First-principles data

Q: What does r²SCAN+rVV10 give for As1 In1 Se2 Zn2 (No. 44)?
A: The bulk modulus is 63 GPa.

Q: What does DFT (PBEsol) give for Ni8IrAl8Si2 (R-3m)?
A: The bulk modulus is 174 GPa.

Task: estimate the DFT (PBEsol) result for Ga1 Hf1 (No. 63).
Answer: bulk modulus 134 GPa

Q: What does r²SCAN+rVV10 give for B1 H1 S1 (No. 160)?
A: The bulk modulus is 40 GPa.

Task: estimate the r²SCAN+rVV10 result for Pt3 Rh6 Se16 (No. 10).
Answer: bulk modulus 72 GPa

Q: What does r²SCAN+rVV10 give for Ge2 O12 S1 Se3 (No. 148)?
A: The bulk modulus is 70 GPa.

Q: What does r2SCAN meta-GGA give for Cr1 Na6 O8 (No. 14)?
A: The bulk modulus is 35 GPa.

Q: What does r2SCAN meta-GGA give for Al8 Mn5 (No. 12)?
A: The bulk modulus is 99 GPa.